Computed values

[r2SCAN+rVV10] 2×1-reconstructed Si(100) with each dimer atom terminated by one H, reaction Si-H* + B2H6 → Si-B2H5* + H2 (ligand exchange on a hydrogen-ended surface), surface cell area 1.18 nm² (remark: other bonds change too): ZPE correction to the activation barrier, relative to the adsorbed state = -0.09 eV, difference in zero-point energy between the transition state and the separated reactants = -0.05 eV, difference in zero-point energy between the separated products and the separated reactants (products minus reactants) = -0.14 eV